Relaxed structures from a DFT study of C on As's site next to Si on Al's site in AlAs (F-43m)

They can include metastable forms, forms that only their symmetry keeps from distorting, and reference structures, such as a clean host or a free molecule. Many lattices were held, and may come from another functional. Learned potentials proposed many of the starting structures, and made any amorphous part.

A supercell with the defect (107 Al, 107 As, 1 C and 1 Si atoms), relaxed in r2SCAN:
216
Lattice="0 0 17.0359 0 17.0361 0 -17.0361 0 0" pbc="T T T"
Al -11.358 0 0
Al -14.244 2.794 0.004
Al -8.506 2.832 0.004
Al -2.834 2.796 0.005
Al -11.368 5.667 0.006
Al -5.671 5.667 0.004
Al -0.007 5.67 0.006
Al -14.205 8.525 0.005
Al -8.506 8.528 0.005
Al -2.839 8.519 0
Al -11.364 11.366 0.005
Al -5.633 11.404 0.004
Al -8.509 14.204 0.006
Al -5.636 17.031 0.005
Al -2.568 14.403 0.271
Al -0.206 16.765 0.271
As -4.153 1.313 1.447
As -15.695 1.351 1.399
As -9.937 1.417 1.42
As -12.804 4.232 1.414
As -7.063 4.224 1.429
As -1.42 4.245 1.419
As -15.62 7.097 1.419
As -9.941 7.102 1.421
As -4.256 7.098 1.42
As -1.421 9.944 1.418
As -12.823 9.984 1.426
As -7.072 9.964 1.414
As -9.937 12.78 1.419
As -4.19 12.856 1.399
As -12.784 15.618 1.418
As -7.084 15.617 1.419
As -15.74 12.901 1.454
C -1.337 15.534 1.502
Si -0.239 14.436 2.6
Al -2.568 16.765 2.634
Al -14.228 0.006 2.809
Al -17.034 2.816 2.841
Al -11.369 2.827 2.835
Al -5.612 2.773 2.829
Al -14.202 5.672 2.836
Al -8.504 5.665 2.834
Al -2.833 5.67 2.832
Al -11.377 8.538 2.834
Al -5.667 8.53 2.835
Al -0.008 8.517 2.831
Al -8.511 11.363 2.836
Al -2.846 11.389 2.809
Al -11.356 14.205 2.831
Al -5.656 14.195 2.841
Al -8.509 17.03 2.832
Al -14.259 11.419 2.85
As -1.385 12.901 4.135
As -15.74 15.582 4.135
As -1.44 1.351 4.18
As -15.626 9.945 4.249
As -12.784 12.787 4.249
As -4.19 15.637 4.18
As -12.798 1.402 4.254
As -7.089 1.414 4.251
As -4.253 4.249 4.251
As -15.62 4.254 4.255
As -9.941 4.253 4.253
As -12.782 7.1 4.254
As -7.092 7.101 4.253
As -1.42 7.097 4.256
As -9.94 9.943 4.254
As -4.242 9.958 4.254
As -7.093 12.781 4.255
As -9.937 15.617 4.256
Al -0.03 0.006 5.647
Al -2.835 2.794 5.632
Al -17.026 11.419 5.617
Al -14.258 14.186 5.617
Al -2.845 14.227 5.647
Al -5.633 17.032 5.632
Al -14.201 2.837 5.674
Al -8.512 2.833 5.671
Al -11.358 5.678 5.674
Al -5.672 5.672 5.671
Al -0.003 5.672 5.673
Al -14.201 8.522 5.675
Al -8.517 8.518 5.674
Al -2.835 8.525 5.67
Al -11.361 11.361 5.675
Al -5.677 11.361 5.674
Al -8.511 14.2 5.673
Al -11.364 17.032 5.67
As -15.622 1.402 7.077
As -9.939 1.414 7.093
As -4.254 1.414 7.089
As -1.425 4.232 7.072
As -12.779 4.257 7.096
As -7.096 4.257 7.095
As -15.622 7.1 7.093
As -9.938 7.098 7.096
As -4.253 7.099 7.093
As -12.78 9.941 7.095
As -7.096 9.94 7.096
As -1.414 9.983 7.053
As -15.626 12.787 7.091
As -9.939 12.782 7.093
As -4.242 12.782 7.077
As -12.822 15.61 7.053
As -7.072 15.622 7.072
As -1.421 15.618 7.092
Al -2.839 -0.001 8.517
Al -11.358 2.835 8.518
Al -5.673 2.834 8.514
Al -0.004 2.827 8.506
Al -14.202 5.678 8.518
Al -8.516 5.677 8.517
Al -2.834 5.667 8.508
Al -11.358 8.519 8.517
Al -5.674 8.518 8.518
Al -0.005 8.538 8.498
Al -14.201 11.361 8.514
Al -8.517 11.362 8.518
Al -2.835 11.366 8.511
Al -11.377 14.202 8.498
Al -5.667 14.201 8.506
Al -0.008 14.205 8.519
Al -14.205 17.031 8.511
Al -8.506 17.03 8.508
As -12.782 1.414 9.936
As -7.094 1.414 9.939
As -1.419 1.417 9.938
As -15.622 4.253 9.935
As -9.938 4.257 9.938
As -4.253 4.254 9.939
As -12.78 7.098 9.938
As -7.096 7.098 9.938
As -1.418 7.102 9.934
As -15.622 9.943 9.936
As -9.938 9.94 9.938
As -4.253 9.943 9.937
As -12.782 12.782 9.936
As -7.092 12.783 9.935
As -1.42 12.78 9.939
As -15.62 15.617 9.939
As -9.941 15.615 9.934
As -4.256 15.616 9.938
Al -14.204 2.833 11.363
Al -8.516 2.835 11.359
Al -2.836 2.831 11.369
Al -11.358 5.677 11.359
Al -5.674 5.677 11.359
Al -0.006 5.665 11.371
Al -14.202 8.518 11.358
Al -8.516 8.519 11.359
Al -2.834 8.528 11.369
Al -11.358 11.362 11.358
Al -5.672 11.365 11.364
Al -0.003 11.363 11.364
Al -14.202 14.2 11.364
Al -8.504 14.202 11.371
Al -2.833 14.204 11.366
Al -11.368 17.031 11.369
Al -5.671 17.032 11.369
Al -0.007 17.03 11.366
As -15.625 1.414 12.787
As -9.936 1.414 12.782
As -4.249 1.41 12.791
As -1.41 4.224 12.812
As -12.78 4.257 12.779
As -7.096 4.256 12.78
As -15.622 7.101 12.783
As -9.938 7.098 12.779
As -4.253 7.097 12.782
As -12.779 9.94 12.779
As -7.096 9.941 12.779
As -1.425 9.964 12.803
As -15.62 12.781 12.782
As -9.941 12.783 12.783
As -4.253 12.785 12.787
As -12.804 15.622 12.804
As -7.063 15.607 12.812
As -1.42 15.617 12.791
Al -11.361 2.834 14.202
Al -5.673 2.834 14.202
Al -14.204 5.673 14.203
Al -8.516 5.677 14.201
Al -2.836 5.667 14.204
Al -11.358 8.518 14.201
Al -5.673 8.521 14.202
Al -0.004 8.53 14.209
Al -14.201 11.361 14.199
Al -8.512 11.365 14.203
Al -2.835 11.404 14.242
Al -17.034 14.195 14.219
Al -11.37 14.201 14.209
Al -14.244 17.032 14.242
Al -8.506 17.032 14.205
Al -2.834 17.031 14.239
Al -0.011 2.773 14.263
Al -5.613 14.207 14.263
As -12.786 1.415 15.621
As -7.084 1.41 15.626
As -15.625 4.249 15.622
As -4.249 4.244 15.626
As -9.936 4.254 15.622
As -12.782 7.099 15.622
As -7.094 7.097 15.622
As -1.419 7.098 15.619
As -9.939 9.943 15.622
As -4.254 9.947 15.621
As -15.622 9.959 15.634
As -12.798 12.782 15.634
As -7.089 12.785 15.622
As -9.937 15.616 15.619
As -1.392 1.313 15.722
As -1.44 12.856 15.685
As -15.695 15.637 15.685
As -4.153 15.589 15.722
Al -0.031 11.389 17.03
Al -14.229 14.227 17.03
